First-principles data

Formula	System	Theory	⟨d⟩ of the stretching bonds [angstrom]
Q³ α-cristobalite SiO2(101) surface (4.9 SiOH nm⁻²)	band of the antisymmetric C-H stretch of CH3 bonded to Si (6 modes per cell) at the reacting site before the step O-SiMe3* + WF6 → O-WF5* + SiMe3F (earlier: SiMe3(NMe2) binds at O-H and loses NMe2 as HNMe2), 1.6 nm² cell	rev-vdW-DF2	1.103